{"compound": "CuPt-ordered Ga0.5Al0.5As", "system": "(0001) in-plane biaxial strain of -0.75%", "method": "HSE06 hybrid DFT", "calculated minimum vertical band gap [eV]": 1.836}
{"compound": "calcium oxide (CaO2)", "space_group": "Pna21, no. 33", "system": "(001) in-plane biaxial strain of -2%", "method": "DSH", "calculated minimum vertical band gap [eV]": 8.292}
{"compound": "GaAl3P2As2", "space_group": "Amm2, no. 38", "method": "DFT (PBEsol)", "calculated minimum vertical band gap [eV]": 1.351}
{"compound": "CsKCd2SPo2", "space_group": "Cm, no. 8", "method": "r2SCAN meta-GGA", "calculated minimum vertical band gap [eV]": 1.421}